Calculations on a Zn atom (with a share of the trapped electrons; neighbours O at 2.00, 2.24 and 2.26 Å; H at 1.67 Å; nearest metal Zn at 2.46 Å; 1.67 Å from the defect) at an O vacancy with one H 2.7 Å away (charge -1; as H on metal; the missing O was bonded to 1 In and 3 Zn; the metals nearest to the vacant site are Zn at 1.6 Å, Zn at 1.8 Å, In at 2.0 Å, Zn at 2.2 Å and Zn at 3.1 Å) in a-In–Ga–Zn–O with cation ratio In:Ga:Zn = 5:1:6 with r²SCAN (remark: a learned potential made the glass; it may ionize in a larger cell; metals trap two of the electrons, and in HSE06 such forms are almost never as stable as charge +1) yield a n_s(defect) − n_s(no defect) within the same atom's sphere of 0.07.

With r²SCAN, we obtain for an In atom (with a share of the trapped electrons; neighbours O at 2.14, 2.16, 2.19, 2.22 and 2.29 Å; nearest metal In at 2.86 Å; 2.12 Å from the defect) at an O vacancy (charge 0; the missing O was bonded to 4 In; nearest metals In at 1.9 Å, In at 2.1 Å, In at 2.3 Å, In at 2.8 Å and In at 3.9 Å) in In₂O₃ in the amorphous state (remark: a learned potential made the glass; the structure isn't a minimum in HSE06; it may ionize in a larger cell) a n_s(defect) − n_s(no defect) within the same atom's sphere of 0.05.

With r²SCAN, we obtain for an In atom (with a share of the trapped electrons; neighbours O at 2.11, 2.11, 2.14 and 2.18 Å; nearest metal Zn at 2.91 Å; 4.38 Å from the defect) at interstitial H (charge -1; as a hydroxyl; nearest metals Zn at 2.5 Å, Zn at 2.7 Å, In at 2.8 Å, In at 2.8 Å and In at 2.9 Å) in a-InZnO (In:Zn = 5:1) (remark: a learned potential made the glass; it may ionize in a larger cell; metals trap two of the electrons, and in HSE06 such forms are almost never as stable as charge +1) a n_s(defect) − n_s(no defect) within the same atom's sphere of 0.10.

Calculations on a Ga atom (with a share of the trapped electrons; neighbours O at 1.86, 1.93 and 1.93 Å; nearest metal Ga at 2.45 Å; 2.62 Å from the defect) at interstitial H (charge -1; as a hydroxyl; nearest metals Zn at 2.5 Å, In at 2.6 Å, In at 2.6 Å, Ga at 2.6 Å and In at 2.9 Å) in a-In–Ga–Zn–O with cation ratio In:Ga:Zn = 3:1:1 with r²SCAN (remark: a learned potential made the glass; metals trap two of the electrons, and in HSE06 such forms are almost never as stable as charge +1; includes a lasting rearrangement of the glass) yield a n_s(defect) − n_s(no defect) within the same atom's sphere of 0.11.

With r²SCAN, we obtain for an In atom (with a share of the trapped electrons; neighbours O at 2.15, 2.23, 2.24, 2.26 and 2.61 Å; nearest metal In at 3.12 Å; 4.34 Å from the defect) at interstitial H (charge -1; as a hydroxyl; nearest metals Ga at 2.5 Å, In at 2.6 Å, Zn at 2.6 Å, Zn at 3.0 Å and In at 3.1 Å) in a-In–Ga–Zn–O with cation ratio In:Ga:Zn = 3:2:1 (remark: a learned potential made the glass; it may ionize in a larger cell; metals trap two of the electrons, and in HSE06 such forms are almost never as stable as charge +1; includes a lasting rearrangement of the glass) a n_s(defect) − n_s(no defect) within the same atom's sphere of 0.11.

Calculations on a Ga atom (with a share of the trapped electrons; neighbours O at 1.84, 1.89 and 2.04 Å; H at 2.20 Å; nearest metal Ga at 2.39 Å; 1.92 Å from the defect) at an O vacancy holding one H (charge -1; as H on metal; the missing O was bonded to 3 Ga; nearest metals Ga at 1.9 Å, Ga at 2.0 Å, Ga at 2.5 Å, Ga at 2.9 Å and Zn at 3.0 Å) in a-GaZnO (Ga:Zn = 5:1) with r²SCAN (remark: a learned potential made the glass; metals trap two of the electrons; includes a lasting rearrangement of the glass) yield a n_s(defect) − n_s(no defect) within the same atom's sphere of 0.16.

With r²SCAN, we obtain for an In atom (with a share of the trapped electrons; neighbours O at 2.15, 2.23, 2.25 and 2.37 Å; nearest metal In at 3.02 Å; 3.83 Å from the defect) at interstitial H (charge -1; as a hydroxyl; nearest metals In at 2.6 Å, In at 2.8 Å, In at 2.8 Å, In at 2.8 Å and In at 3.2 Å) in a-InZnO (In:Zn = 2:1) (remark: a learned potential made the glass; it may ionize in a larger cell; metals trap two of the electrons, and in HSE06 such forms are almost never as stable as charge +1; includes a lasting rearrangement of the glass) a n_s(defect) − n_s(no defect) within the same atom's sphere of 0.13.

With r²SCAN, we obtain for a Zn atom (with a share of the trapped electrons; neighbours O at 2.01, 2.02 and 2.04 Å; nearest metal Zn at 2.45 Å; 3.51 Å from the defect) at interstitial H (charge -1; as a hydroxyl; nearest metals Zn at 2.5 Å, Zn at 2.6 Å, Zn at 2.7 Å, Zn at 2.7 Å and Zn at 2.8 Å) in a-InZnO (In:Zn = 1:3) (remark: a learned potential made the glass; it may ionize in a larger cell; metals trap two of the electrons, and in HSE06 such forms are almost never as stable as charge +1; includes a lasting rearrangement of the glass) a n_s(defect) − n_s(no defect) within the same atom's sphere of 0.08.

With r²SCAN, we obtain for a Ga atom (with a share of the trapped electrons; neighbours O at 1.92, 1.94 and 2.01 Å; nearest metal Zn at 2.49 Å; 1.58 Å from the defect) at an O vacancy (charge 0; the missing O was bonded to 2 In, 1 Ga and 1 Zn; nearest metals Zn at 1.5 Å, Ga at 1.6 Å, In at 2.7 Å, In at 2.7 Å and Zn at 3.2 Å) in a-In–Ga–Zn–O with cation ratio In:Ga:Zn = 2:1:2 (remark: a learned potential made the glass) a n_s(defect) − n_s(no defect) within the same atom's sphere of 0.10.

Calculations on a Ga atom (with a share of the trapped electrons; neighbours O at 1.91, 1.92 and 1.96 Å; nearest metal Ga at 2.48 Å; 1.51 Å from the defect) at an O vacancy (charge 0; the missing O was bonded to 3 Ga; nearest metals Ga at 1.5 Å, Ga at 1.5 Å, Ga at 3.4 Å, Ga at 3.7 Å and Ga at 3.7 Å) in a-InGaO (In:Ga = 1:5) with r²SCAN (remark: a learned potential made the glass; includes a lasting rearrangement of the glass) yield a n_s(defect) − n_s(no defect) within the same atom's sphere of 0.16.

Calculations on a Zn atom (with a share of the trapped electrons; neighbours O at 1.95, 2.00 and 2.15 Å; nearest metal In at 2.72 Å; 1.75 Å from the defect) at an O vacancy (charge 0; the missing O was bonded to 2 In and 2 Zn; nearest metals In at 1.5 Å, Zn at 1.8 Å, Zn at 2.2 Å, Ga at 3.0 Å and In at 3.1 Å) in a-In–Ga–Zn–O with cation ratio In:Ga:Zn = 1:1:4 with r²SCAN (remark: a learned potential made the glass) yield a n_s(defect) − n_s(no defect) within the same atom's sphere of 0.06.

With r²SCAN, we obtain for a Zn atom (with a share of the trapped electrons; neighbours O at 1.98 and 1.98 Å; H at 1.94 Å; nearest metal Ga at 2.49 Å; 1.23 Å from the defect) at an O vacancy holding one H (charge -1; as H on metal; the missing O was bonded to 1 Ga and 2 Zn; nearest metals Zn at 1.2 Å, Zn at 1.8 Å, Ga at 1.9 Å, Zn at 3.3 Å and Ga at 3.8 Å) in amorphous InGaZnO4 of low density (5.53 g/cm³) (remark: a learned potential made the glass; it may ionize in a larger cell; metals trap two of the electrons, and in HSE06 such forms are almost never as stable as charge +1) a n_s(defect) − n_s(no defect) within the same atom's sphere of 0.07.

Calculations on an In atom (with a share of the trapped electrons; neighbours O at 2.15, 2.17 and 2.22 Å; nearest metal In at 2.98 Å; 1.74 Å from the defect) at an O vacancy holding one H (charge -1; as H on metal; the missing O was bonded to 4 In; nearest metals In at 1.7 Å, In at 1.9 Å, In at 2.6 Å, In at 2.6 Å and In at 4.0 Å) in a-In–Ga–Zn–O with cation ratio In:Ga:Zn = 10:1:1 with r²SCAN (remark: a learned potential made the glass; it may ionize in a larger cell; metals trap two of the electrons, and in HSE06 such forms are almost never as stable as charge +1) yield a n_s(defect) − n_s(no defect) within the same atom's sphere of 0.13.

With r²SCAN, we obtain for an In atom (with a share of the trapped electrons; neighbours O at 2.05, 2.13 and 2.18 Å; nearest metal Ga at 2.58 Å; 2.48 Å from the defect) at an O vacancy holding one H (charge -1; as H on metal; the missing O was bonded to 3 In; nearest metals In at 1.8 Å, In at 2.3 Å, In at 2.5 Å, Zn at 2.9 Å and Ga at 3.0 Å) in amorphous In-Ga-Zn oxide (In:Ga:Zn = 2:3:1) (remark: a learned potential made the glass; metals trap two of the electrons, and in HSE06 such forms are almost never as stable as charge +1) a n_s(defect) − n_s(no defect) within the same atom's sphere of 0.21.